Computed values

When the reaction B-N + H2O → B-OH + H-N of one molecule with one B-N bond in amorphous SiBCN (hydrogen content 8 at.%, cell composition Si28B24N54C8H10) (at one 1.44 Å bond picked for a low product, with the attacked B bonded to 2 N and 1 C, and the leaving N to 1 H and 2 B at angles of 104° and 114° to the bond, before the molecule comes) is calculated with r2SCAN+rVV10 (remark: the glass is a bond-switching model), the Bader charge of the attacked B is 2.16 e and the Bader charge of the leaving N is -2.00 e.